Simulation summary

At the DFT-r2SCAN level, an O atom (bonded to 3 In and 1 Zn; 2.81 Å from the defect) at an O vacancy holding one H (charge +1; as H on metal; the missing O was bonded to 2 In and 1 Zn; nearest metals In at 2.0 Å, In at 2.1 Å, Zn at 2.2 Å, Zn at 3.1 Å and Ga at 3.2 Å) in amorphous InGaZnO4 of low density (5.24 g/cm³) (remark: not checked against measurements; a learned potential made the glass; without the cell's charged background, about 0.2 eV higher per unit of positive charge; with the core hole its sign may differ) shows an initial-state O 1s binding-energy shift (relative to its element's mean in the defect-free film) of -0.27 eV and an initial-state O 1s binding-energy shift (relative to the same atom without the defect) of 0.03 eV.

At the optB88-vdW//r2SCAN+rVV10 level, the reaction EtSH → SEt* + H* (by S-H scission, opening one of the surface's Si-O bonds; EtSH = ethanethiol) on amorphous SiO2 with 4.1 OH per nm² (1.45 nm² cell) (remark: r2SCAN+rVV10 missed its lab check on barriers; a lower path may exist; one patch of a glass that a learned potential made; the slab has a lower form) shows an activation barrier (from the adsorbed state) of 1.86 eV and a transition-state energy (relative to the separated reactants) of 0.89 eV.